Calculated properties

polar o-phase (Pca21) Hf$_{0.5}$Zr$_{0.5}$O$_2$ (111) film with 5 layers of metal ions and vacuum on both sides, -1.5% in-plane biaxial strain, no adsorbates, polar axis along [001], Hf and Zr on alternating planes by one-shot HSE06 on r2SCAN+rVV10 orbitals and geometries (remark: not checked against measurements) => ΔE$_{bulk}$ of the parent crystal at the same strain vs. the strain-free m-phase (P21/c) 85.2 meV per cation
α-Al$_2$O$_3$ (R$\bar{3}$c), Mg on the Al site, charge 0, spin 1/2, about C1 symmetry, nucleus: Al with 6 O at 1.83 to 1.98 Å, 1.87 Å from the atom with the most spin by HSE06 (remark: the isotropic part lacks core polarization) => ²⁷Al Fermi contact coupling A$_{iso}$ -24.4 MHz, b(²⁷Al) = (A$_∥$ − A$_{iso}$)/2 0.94 MHz